{"formula": "Mo3Si", "sg": "Pm-3n, no. 223", "case": "0.2 at.% excess Si", "xc": "PBEsol + transition-state theory with r2SCAN vibrations", "remark": "the same calculation in r2SCAN missed its lab check on diffusion in compounds; a lower path may exist", "local Arrhenius slope at 300 °C, as an activation energy, of the net-transport (not tracer) diffusivity of Si [eV]": 3.19, "base-10 logarithm of the net-transport diffusion coefficient of silicon, as distinct from its tracer value, in cm²/s at 100 °C": -48.0, "base-10 logarithm of the net-transport diffusion coefficient of silicon, as distinct from its tracer value, in cm²/s at 300 °C": -33.0, "base-10 logarithm of the net-transport diffusion coefficient of silicon, as distinct from its tracer value, in cm²/s at 400 °C": -28.8}
{"formula": "HfSi2", "sg": "Cmcm", "case": "0.2 at.% excess Si", "xc": "r2SCAN + transition-state theory with r2SCAN vibrations", "remark": "this method missed its lab check on diffusion in compounds; a lower path may exist", "activation energy for net-transport (not tracer) diffusion of Si along the b axis at 300 °C [eV]": 2.72, "log10 D_Si (cm²/s) at 100 °C, ∥ b, net transport, not tracer": -37.1, "log10 D_Si (cm²/s) at 300 °C, ∥ b, net transport, not tracer": -24.3, "log10 D_Si (cm²/s) at 400 °C, ∥ b, net transport, not tracer": -20.7, "pre-exponential factor of the net-transport (non-tracer) diffusion coefficient of Si along the b axis [cm²/s]": 0.5, "Va of D_Si parallel to the b-axis (net-transport diffusivity, not tracer) [atomic volumes]": 1.27}
{"formula": "CaSi", "sg": "Cmcm, no. 63", "case": "0.2 at.% excess Ca", "xc": "PBEsol + transition-state theory with r2SCAN vibrations", "remark": "the same calculation in r2SCAN missed its lab check on diffusion in compounds; a lower path may exist", "activation energy for net-transport (non-tracer) diffusion of Si along the c axis at 300 °C [eV]": 0.81, "log₁₀(Dc / cm² s⁻¹) for net Si transport at 100 °C (non-tracer)": -14.3, "log₁₀(Dc / cm² s⁻¹) for net Si transport at 300 °C (non-tracer)": -10.4, "log₁₀(Dc / cm² s⁻¹) for net Si transport at 400 °C (non-tracer)": -9.4}
{"formula": "Pd2Si", "sg": "P-62m, no. 189", "case": "0.2 at.% excess Pd", "xc": "r2SCAN + transition-state theory with r2SCAN vibrations", "remark": "this method missed its lab check on diffusion in compounds; the crystal distorts easily, so it may depend on the cell; a lower path may exist", "activation energy for net-transport (non-tracer) diffusion of Si along the c axis at 300 °C [eV]": 0.44, "activation volume ΔV* of the net-transport diffusion coefficient of Si along c (not the tracer coefficient) [atomic volumes]": 0.46}
{"formula": "LuSi", "sg": "Cmcm, no. 63", "case": "stoichiometric crystal", "xc": "RPBE + transition-state theory with r2SCAN vibrations", "remark": "the same calculation in r2SCAN missed its lab check on diffusion in compounds; a lower path may exist", "activation energy for net-transport (non-tracer) diffusion of Si along the c axis at 300 °C [eV]": 2.62, "log₁₀(Dc / cm² s⁻¹) for net Si transport at 100 °C (non-tracer)": -36.5, "log₁₀(Dc / cm² s⁻¹) for net Si transport at 300 °C (non-tracer)": -24.2, "log₁₀(Dc / cm² s⁻¹) for net Si transport at 400 °C (non-tracer)": -20.7}
{"formula": "HfSi", "sg": "Pnma", "case": "stoichiometric crystal", "xc": "PBEsol + transition-state theory with r2SCAN vibrations", "remark": "the same calculation in r2SCAN missed its lab check on diffusion in compounds; a lower path may exist", "activation energy for net-transport (non-tracer) diffusion of Si along the c axis at 300 °C [eV]": 5.88, "log₁₀(Dc / cm² s⁻¹) for net Si transport at 100 °C (non-tracer)": -79.3, "log₁₀(Dc / cm² s⁻¹) for net Si transport at 300 °C (non-tracer)": -51.6, "log₁₀(Dc / cm² s⁻¹) for net Si transport at 400 °C (non-tracer)": -43.9}